When Sn incorporated on the Hf sublattice (SnHf) in monoclinic HfO2 in P2_1/c (charge +1, spin 1/2, about C1 symmetry, nucleus: O with 1 Sn at 2.03 Å and 2 Hf at 2.05 to 2.15 Å, 2.73 Å from the atom with the most spin) is calculated with r2SCAN on HSE06 geometries, the ¹⁷O quadrupole coupling constant is -2.70 MHz and the spin density integrated over the atom's Voronoi cell is 0.041 electrons. We ran r2SCAN on HSE06 geometries on interstitial O (O_i) in α-quartz SiO2 (charge -1, spin 1/2, about C1 symmetry, nucleus: O with 2 Si at 1.59 to 1.62 Å, 4.45 Å from the atom with the most spin) and found that its ¹⁷O quadrupole coupling constant is -5.65 MHz and its spin density integrated over the atom's Voronoi cell is 0.015 electrons.